orthorhombic Cu2SiP2Cl2 [Fmm2] was studied in WC (remark: doubtful: it includes the strain energy of another functional's geometry), where its heat of formation equals -0.2 eV/atom.

cubic ordered Ga0.5Al0.5 [Pm-3m] was studied in SCAN, where its heat of formation equals 0.1 eV/atom.

Within MACE-MPA-0 (machine-learned potential), monoclinic ZrSiGeO6 [P2] is found to have a heat of formation of -2.6 eV/atom.

Within PBEsol, monoclinic Hf2TiVN4 [P2/m] (remark: doubtful: it includes the strain energy of another functional's geometry) is found to have a heat of formation of -1.7 eV/atom.

monoclinic Ta5NbN6 [Cm] was studied in PBE, where its heat of formation equals -1.2 eV/atom.

Within LAK, tetragonal Ba3HfZr2O9 [P4/mmm] (remark: doubtful: it includes the strain energy of another functional's geometry) is found to have a heat of formation of -3.7 eV/atom.

Within PBEsol, orthorhombic MgZn2O3 [Pmm2] (remark: doubtful: it includes the strain energy of another functional's geometry) is found to have a heat of formation of -1.9 eV/atom.

Within r²SCAN+rVV10, trigonal GeSSe [P3m1] is found to have a heat of formation of -0.2 eV/atom.

Within PBEsol, Zr2CoAuIn [Cmmm] is found to have a heat of formation of -0.6 eV/atom.

Within PBE, rhombohedral ordered Si0.5Sn0.5 [R-3m] is found to have a heat of formation of 0.2 eV/atom.

Within RPBE, tetragonal ordered Hf0.5Zr0.5In3 [I4mm] (remark: doubtful: it includes the strain energy of another functional's geometry) is found to have a heat of formation of -0.1 eV/atom.

Within r²SCAN+rVV10, trigonal SnPtTe4 [P-3m1] (remark: doubtful: it includes the strain energy of another functional's geometry) is found to have a heat of formation of -0.3 eV/atom.

Within PBEsol, rhombohedral AgVTe2 [R-3m] (remark: not the ground state) is found to have a heat of formation of -0.1 eV/atom.

Within PBE, orthorhombic Ni2AlAs [Pmn2_1] is found to have a heat of formation of -0.4 eV/atom.

BaInP [I41md] was studied in PBEsol, where its heat of formation equals -0.6 eV/atom.

monoclinic ordered ZnS0.25Se0.75 [Cc] was studied in MACE-MPA-0+D3(BJ) (machine-learned potential), where its heat of formation equals -0.7 eV/atom.

Within r²SCAN+rVV10, SnPt2Te6 [P-3m1] (remark: doubtful: it includes the strain energy of another functional's geometry) is found to have a heat of formation of -0.3 eV/atom.

Within r2SCAN, Hg2Zn4Se5Te [P3m1] is found to have a heat of formation of -0.6 eV/atom.

monoclinic ScInAl2N4 [Pm] was studied in PET-OMat-S (machine-learned potential), where its heat of formation equals -1.0 eV/atom.

RuIrCo [P3m1] was studied in MACE-MPA-0 (machine-learned potential), where its heat of formation equals 0.1 eV/atom.

rhombohedral Hg5Zn3SSe7 [R3m] was studied in vdW-DF-cx, where its heat of formation equals -0.4 eV/atom.

monoclinic BiP2 [P2_1/m] was studied in MACE-MPA-0 (machine-learned potential) (remark: doubtful: it includes the strain energy of another functional's geometry), where its heat of formation equals 0.2 eV/atom.

Within MACE-MPA-0 (machine-learned potential), tetragonal Sr2RuSnO6 [P4/mmm] is found to have a heat of formation of -2.1 eV/atom.

Within TPSS, In2GaSb2Bi [Cm] (remark: doubtful: it includes the strain energy of another functional's geometry) is found to have a heat of formation of 0.0 eV/atom.